CdIn2SnP4 (cadmium indium tin phosphide) (space group I-42m, #121) by HSE06+D3 -> formation energy -0.21 eV/atom
Ga2VO4 (gallium vanadium oxide) (space group Imma, #74) by HSE06 -> computed band gap 0.50 eV
spinel LiO4Ti2, (100)-oriented surface by RPBE -> adsorption energy of H by RPBE 0.07 eV, adsorption energy of O by RPBE -1.11 eV, adsorption energy of H less that of O by RPBE 1.18 eV
fluorite-type cobalt disilicide (space group Fm-3m, #225) by r2SCAN+rVV10 -> formation energy -0.42 eV/atom; vs measured: formation enthalpy -24.6 kcal/mol, or -0.356 eV/atom (298 K)
intermetallic Lu3Co2Ga3 (space group Cmcm, #63) by r2SCAN+rVV10 -> net magnetic moment 0.00 μB/atom
GeN2Sc3 (space group P63/mmc, #194) by r²SCAN -> bulk modulus 150 GPa
Sn2Te3 (tin telluride) (space group R-3m, #166) by r2SCAN+rVV10 -> shear modulus 9 GPa, Young's modulus 24 GPa
CdGa2SnAs4 (cadmium gallium tin arsenide) (space group I-4, #82) by r²SCAN -> density 5.49 g/cm³, energy above competing phases 19 meV/atom, cohesive energy 2.99 eV/atom
CuGa7O28Si8 (space group P1, #1), (010)-oriented surface by r²SCAN (remark: may be polar) -> surface energy 1.11 J/m2
Zr3InN (space group Cmcm) by LDA -> bulk modulus 145 GPa
Ge3Si13 (space group P1), B on Si's site by the study of a defect (r2SCAN, against HSE06's band edges) -> defect's formation energy in mid-gap, under the growth that favours it 0.69 eV
intermetallic YPdCu (space group Cmcm, #63) by r²SCAN -> volume 18.6 Å³/atom
intermetallic KPt3Ga2 (space group P6/mmm, #191), (10-11)-oriented surface by r²SCAN -> work function 4.00 eV
intermetallic ScMg11Hg (space group C2/m, #12) by r²SCAN -> net magnetic moment 0.00 μB/atom
MnP-type PdSi (space group Pnma) by r²SCAN -> density 7.56 g/cm³, energy above competing phases 2 meV/atom, cohesive energy 4.89 eV/atom, states at Fermi level 0.25 per eV per atom; vs measured: density 7.693 g/cm³ (MnP type, X-ray density)
intermetallic TmPd6Bi (space group Fm-3m, #225), (100)-oriented surface by r²SCAN -> surface energy 1.42 J/m2